Task: estimate the r²SCAN result for BaAgSbSe3 in P21/m, #11.
Answer: minimum optical phonon frequency ω_min at the Γ point (imaginary modes negative) -26.89 1/cm

Q: What does r²SCAN+rVV10 give for the V(Sc)× defect in Sc2GeTe in R-3m, #166 (cell size N_atoms = 28)?
A: The DOS within ~0.4 eV of E_F is 0.327 states/eV per atom.

Task: estimate the HSE result for the (010) surface plane of AuAsTe in Cm, #8 (8.0-Å-thick slab).
Answer: DOS within ~0.2 eV of E_F 0.260 states/eV per atom

Task: estimate the vdW-DF2 result for Cu substituting for Ir in TiIrCoAl in P4mm (1 in 8).
Answer: DOS within ~0.4 eV of E_F 0.720 states/eV per atom